Computed values

| Compound | System | Functional | Remark | Result |
|---|---|---|---|---|
| thermal ALD of Ni on Ni(111) with an Ni(dmap)2 half-cycle followed by a (CH3)3CNH2 half-cycle | doses: 10 Pa for 2 s then 100 Pa for 10 s, with 5 s purges, dmap: 1-dimethylamino-2-propoxide | a mean-field microkinetic model on r2SCAN+rVV10//rev-vdW-DF2 (worse than guessing on published processes) | this model missed its lab check; the model has no sink for the precursor's carbon, so any that stays limits growth; no growth of Ni, with solid C favoured; that may be false, as this functional puts deposition too far uphill | net Ni growth per cycle at 100 °C 0.00 atoms/nm²; net Ni growth per cycle at 200 °C 0.00 atoms/nm²; net Ni growth per cycle at 300 °C 0.00 atoms/nm²; net Ni growth per cycle at 400 °C 0.00 atoms/nm² |
| three-step thermal ALD of NiSi on Ni,Si-terminated NiSi (010) (b < a < c) with Ni(CO)4 first, SiH4 second and H2 third | doses: 10 Pa for 2 s then 100 Pa for 10 s then 100 Pa for 10 s, with 5 s purges | a mean-field microkinetic model on rev-vdW-DF2 (worse than guessing on published processes) | this model missed its lab check; growth from the precursor alone may be false; the model has no sink for the precursor's carbon, so any that stays limits growth; saturation is unsure, as dense layers rebuild the surface; unlimited, CVD-like growth from an endless supply of gas, off the film's composition, with solid C favoured | net Ni growth per cycle at 200 °C 98 atoms/nm²; net Si growth per cycle at 200 °C 200 atoms/nm²; net Ni growth per cycle at 300 °C 1200 atoms/nm²; net Si growth per cycle at 300 °C 2400 atoms/nm²; net Ni growth per cycle at 400 °C 10000 atoms/nm²; net Si growth per cycle at 400 °C 21000 atoms/nm² |